Simulation summary

Compound & Space group & Method & ⟨V_Bader⟩(V) [Å3] & ⟨V_Bader⟩(Ni) [Å3] & ⟨V_Bader⟩(Pd) [Å3] \\
\hline
VNi2Pd & I4/mmm & r2SCAN & 9.4 & 11.8 & 15.4 \\